single Cu adatom at a B-type step on Cu(111) with 50% Ti in the edge row, at every other site
functional: r2SCAN+rVV10
remark: this method missed its lab check on barriers; the slab's magnetism may be an artefact; the added element's arrangement is assumed
hopping activation energy on the upper side of the step, on the terrace: 0.052 eV
edge-diffusion activation barrier at the lower step edge (hop mechanism): 0.718 eV
descent saddle-point energy for the hop mechanism, relative to the upper-edge adsorption site: 0.500 eV
excess energy of the hop-down transition state over the terrace-hop transition state: 0.166 eV
step-edge exchange barrier for downward transport, referenced to the adatom at the upper edge: 0.058 eV
additional step-edge barrier for exchange descent, taken as descent saddle energy minus terrace saddle energy: -0.276 eV

Ge–H bond-breaking reaction between HF and the GeH(GeH₃)₂–H cluster model of Ge in water, no further explicit waters, etchant at 1 mol/L, direct path with no adduct
functional: DLPNO-CCSD(T)/CBS//B3LYP-D4 plus ωB97M-V/SMD solvation
remark: this method missed its lab check; ωB97M-V's barriers for Ge and SiGe are far above those from measured etch rates
Gibbs free energy barrier at 25 °C (largest rise from the reactants or any preceding minimum): 188.3 kJ/mol
base-10 logarithm of the per-bond Eyring rate in s⁻¹ at 25 °C and an etchant concentration of 1 mol L⁻¹: -20.2

Pca2_1 HfO₂:(Al,Ti) with 6.25% Al and 3.12% Ti on the cation sublattice and 1.56% charge-compensating V_O on the O sublattice, stress-free, one quasi-random Hf29Al2TiO63 cell, single domain, axis 1 the long one and 3 along the polarization as counted from fluorite
functional: hybrid DFT (HSE06)
remark: not checked against measurements
stiffness coefficient C11: 274 GPa
stiffness coefficient C22: 397 GPa
stiffness coefficient C33: 403 GPa
stiffness coefficient C23: 131 GPa
stiffness coefficient C13: 77 GPa
stiffness coefficient C12: 113 GPa

polar-oriented Al₀.₂₅Ga₀.₇₅N with SiO₂ overlayers, model's 28 N atoms bonded to three Ga and one Al in the Al0.25Ga0.75N in a stack
functional: PBEsol on HSE06 geometries
remark: atoms' shifts narrowly missed their lab check; one small model of the interface
site-averaged N 1s XPS binding energy shift from the mean peak position inside the Al₀.₂₅Ga₀.₇₅N (initial-state approximation): -0.08 eV
minimum initial-state ΔBE(N 1s) vs. mean line in the Al₀.₂₅Ga₀.₇₅N interior: -0.56 eV
highest initial-state N 1s binding-energy shift ΔEB, measured from the mean peak position inside the Al₀.₂₅Ga₀.₇₅N: 0.17 eV

C₂H₆(a) → 2 CH₃(a) over the N/Ti-terminated TiN(100) facet
functional: rev-vdW-DF2
r‡(C–C), breaking bond: 2.15 Å
abs(ν_imag) at the TS, rigid slab: 541 cm-1
q_Bader(ads) at the TS: -0.47 e
E_ZPE(TS) − E_ZPE(IS): -0.14 eV

wurtzite AlN (P63mc), Li on Al's site, neutral, 2 unpaired electrons, 1e20 defects/cm³
functional: PBEsol (partly with r2SCAN force constants) + T-matrix and Boltzmann transport
remark: the same calculation in r2SCAN missed its lab check; leaves out scattering by the defect's spin or reorientation; the change in the bonds probably reaches beyond the atoms calculated; rough, as its electronic state depends on the k-points; sensitive to a small gap between the defect's levels
lattice thermal conductivity perpendicular to the c axis at 300 K: 130 W m-1 K-1
lattice thermal conductivity along the c axis at 300 K: 127 W m-1 K-1

a free-standing (0001) film of 3 cation layers cut from wurtzite (P63mc) ZnO, 2×2 cell, with 1 × (O²⁻ added on the positive face and O²⁻ taken off on the negative face) per 36 Å² cell
functional: r2SCAN+rVV10
remark: not checked against measurements
surface energy (mean of both faces): 1.76 J m-2
formation energy E_f with respect to bulk wurtzite (P63mc): 662.8 meV per cation
vacuum-level shift on going from the negatively to the positively polarised face: -0.16 eV

gaseous InEt2(hmds), name: (bis(trimethylsilyl)amido)diethylindium (INCA-1)
functional: binary-encounter-Bethe (BEB) theory on Hartree-Fock orbitals with an ωB97M-V threshold
remark: not checked against measurements
total electron ionization cross section at 8 eV: 0.0124 Å²
total electron ionization cross section at 10 eV: 0.433 Å²
total electron ionization cross section at 12 eV: 1.44 Å²
total electron ionization cross section at 15 eV: 4.68 Å²
total electron ionization cross section at 20 eV: 13.9 Å²
total electron ionization cross section at 30 eV: 27.1 Å²